Calculated properties

We ran HSE06 on r2SCAN geometries on an In atom (bonded to 5 O at 2.06 to 2.31 Å) in amorphous InGaZnO<sub>4</sub> quenched at 270 K/ps (quenched sample no. 7, free of defects) (remark: such values missed their lab check, which had only other elements; a learned potential made the glass) and found that its ¹¹⁵In nuclear quadrupole coupling constant (C_Q) is -221 MHz.